Calculations on the reaction O-H* + MoO2Br2 → O-MoOBr2(OH)* on amorphous Ta2O5 with 4.7 OH per nm² (1.27 nm² cell) with HSE06-D3(BJ)//r2SCAN+rVV10 (remark: not checked against measurements; one patch of a glass that a learned potential made; other bonds change too; the slab has a lower form) yield a ΔE_rxn (separated reactants → adsorbed products, surface annealed) of -1.71 eV.

With PBE0-D3(BJ) on r2SCAN+rVV10 geometries, we obtain for the reaction Si-N + HCl → Si-Cl + H-N of one molecule with one Si-N bond in non-crystalline SiOCN with 11 atom % H (represented by Si40O40N18C10H14) (at one 1.81 Å bond picked as typical, with the attacked Si bonded to 2 O and 2 N, and the leaving N to 3 Si at angles of 106° and 127° to the bond) (remark: the same calculation in r2SCAN+rVV10 missed its lab check on reaction energies; the glass is a bond-switching model) an E(product) − E(empty glass) − E(free molecule) of 0.74 eV.

Calculations on the reaction WF6 → WF5* + F* at a full inhibitor layer of acetylacetone (enol) (bound by Hacac + NH2* → C5H7O2* + NH3; 3.4 per nm²), less one molecule per cell, on a-Si3N4 surface bearing 4.3 NH2 groups and 4.3 NH groups per nm² (1.16 nm² cell) with r2SCAN+rVV10 (remark: not checked against measurements; a product has no bond to the surface, and might desorb; a surface atom is drawn up, over an unknown barrier; its edge-sharing tetrahedra may be unusually reactive; one patch of a glass that a learned potential made; the slab has a lower form) yield a reaction energy from the separated reactants to the adsorbed products of -1.20 eV.

Calculations on the reaction Et2S → C2H5S* + C2H5* (Et2S = diethyl sulfide) on bare TiN(100) (1.16 nm² cell) with r2SCAN+rVV10 (remark: not checked against measurements) yield a ΔE_rxn (separated reactants → adsorbed products, surface annealed) of -1.66 eV.